Q: What does LDA give for SnBaO2 (No. 36)?
A: The E_form is -2.21 eV atom⁻¹.

Q: What does SevenNet-0+D3(BJ) (machine-learned potential) give for PbSrZr2O6 (Cmmm)?
A: The E_form is -2.93 eV atom⁻¹.

Task: estimate the r²SCAN result for Hf4SiC (Imma) (remark: doubtful: it includes the strain energy of another functional's geometry).
Answer: E_form -0.41 eV atom⁻¹

Q: What does GGA-PBEsol give for MoW (No. 65)?
A: The E_form is -0.01 eV atom⁻¹.

Q: What does GGA-PBEsol give for Al10InBa10Sb (No. 25)?
A: The E_form is -0.39 eV atom⁻¹.

Q: What does MACE-MPA-0 (machine-learned potential) give for TiHgAg2O4 (No. 164)?
A: The E_form is -1.07 eV atom⁻¹.

Task: estimate the LDA result for InScSi2O7 (No. 12) (remark: doubtful: it includes the strain energy of another functional's geometry).
Answer: E_form -3.08 eV atom⁻¹

Q: What does PBE+D3(BJ) give for In2SeS (No. 156)?
A: The E_form is -0.52 eV atom⁻¹.

Q: What does PET-OMat-S (machine-learned potential) give for Ni2TaTiSi4 (No. 10)?
A: The E_form is -0.43 eV atom⁻¹.

Task: estimate the TPSS result for VTi2HfSi4 (No. 25) (remark: doubtful: it includes the strain energy of another functional's geometry).
Answer: E_form -0.49 eV atom⁻¹

Q: What does SCAN give for Al2Ga2PAs3 (No. 115)?
A: The E_form is -0.52 eV atom⁻¹.

Q: What does SevenNet-l3i5 (machine-learned potential) give for four-layer hexagonal barium ruthenate?
A: The E_form is -1.77 eV atom⁻¹.

Q: What does WC give for WMg2B6 (No. 191) (remark: doubtful: it includes the strain energy of another functional's geometry)?
A: The E_form is -0.24 eV atom⁻¹.

Q: What does r²SCAN give for La2YAlO6 (P4/mmm) (remark: doubtful: it includes the strain energy of another functional's geometry)?
A: The E_form is -3.37 eV atom⁻¹.

Q: What does GGA-PBE give for CdMgCl4 (C2/m) (remark: doubtful: it includes the strain energy of another functional's geometry)?
A: The E_form is -1.48 eV atom⁻¹.

Task: estimate the GGA-PBEsol result for Ni3Pt3CoMn (No. 115) (remark: doubtful: it includes the strain energy of another functional's geometry).
Answer: E_form -0.12 eV atom⁻¹

Task: estimate the PET-OMAD-S+D3(BJ) (machine-learned potential) result for Al4In3NAs6 (No. 160).
Answer: E_form -0.13 eV atom⁻¹

Task: estimate the r2SCAN+rVV10 result for In3Au (No. 139) (remark: doubtful: it includes the strain energy of another functional's geometry).
Answer: E_form -0.02 eV atom⁻¹

Q: What does GGA-PBEsol give for spinel zinc gallate?
A: The E_form is -1.89 eV atom⁻¹.

Q: What does PBE+SOC give for SnSi3 (No. 5) (remark: doubtful: it includes the strain energy of another functional's geometry)?
A: The E_form is 0.26 eV atom⁻¹.

Task: estimate the r²SCAN result for CoMnIrSi (No. 216).
Answer: E_form -0.58 eV atom⁻¹

Task: estimate the GGA-PBE result for Mg2CdAs2 (No. 164).
Answer: E_form -0.38 eV atom⁻¹

Task: estimate the GGA-PBE result for PtZrSi (No. 216).
Answer: E_form -1.03 eV atom⁻¹

Task: estimate the r²SCAN result for BiMg2 (No. 187).
Answer: E_form 0.03 eV atom⁻¹